Computed values

Fe2O7P2 [P-1] by PBEsol+U → strongest infrared line 1046 cm-1, strongest infrared line's intensity 2238 km/mol, total infrared intensity 9119 km/mol, highest polar longitudinal frequency 1185 cm-1
CuO3Y [Pnma] by DFT (r2SCAN) → strongest infrared line 405 cm-1, strongest infrared line's intensity 448 km/mol, total infrared intensity 2908 km/mol, highest polar longitudinal frequency 667 cm-1
Ca2O7Te2 [Cm] by DFT (r2SCAN) → strongest infrared line 708 cm-1, strongest infrared line's intensity 1115 km/mol, total infrared intensity 7616 km/mol, highest polar longitudinal frequency 823 cm-1
GaInS2Se2Zn [C2] by DFT (r2SCAN) → strongest infrared line 297 cm-1, strongest infrared line's intensity 393 km/mol, total infrared intensity 1782 km/mol, highest polar longitudinal frequency 355 cm-1
Rh2O3(II)-type Fe2O3 by PBEsol+U → strongest infrared line 292 cm-1, strongest infrared line's intensity 1351 km/mol, total infrared intensity 5851 km/mol, highest polar longitudinal frequency 611 cm-1
ReO3F [P2/c] by r2SCAN+rVV10 and r2SCAN → strongest infrared line 600 cm-1, strongest infrared line's intensity 606 km/mol, total infrared intensity 2275 km/mol, highest polar longitudinal frequency 1065 cm-1
Cu2S4SiZn [Pc] by DFT (r2SCAN) → strongest infrared line 495 cm-1, strongest infrared line's intensity 395 km/mol, total infrared intensity 2181 km/mol, highest polar longitudinal frequency 530 cm-1
S4Se2VW2 [P3m1] by r2SCAN+U+rVV10 and HSE06 → strongest infrared line 343 cm-1, strongest infrared line's intensity 17.1 km/mol, total infrared intensity 31.1 km/mol, highest polar longitudinal frequency 434 cm-1
MgCrTi(PO4)3 [R3c] by r2SCAN+U and HSE06 → strongest infrared line 929 cm-1, strongest infrared line's intensity 3981 km/mol, total infrared intensity 20600 km/mol, highest polar longitudinal frequency 1286 cm-1
AuLaS2 [Pnnm] by r2SCAN+rVV10 and r2SCAN → strongest infrared line 225 cm-1, strongest infrared line's intensity 496 km/mol, total infrared intensity 1483 km/mol, highest polar longitudinal frequency 341 cm-1
Ba2PdF6 [Cmce] by DFT (r2SCAN) → strongest infrared line 268 cm-1, strongest infrared line's intensity 341 km/mol, total infrared intensity 1888 km/mol, highest polar longitudinal frequency 563 cm-1
C4H10Hg2O6P2 [P21/c] by r2SCAN+rVV10 and r2SCAN → strongest infrared line 2835 cm-1, strongest infrared line's intensity 4320 km/mol, total infrared intensity 15572 km/mol, highest polar longitudinal frequency 3072 cm-1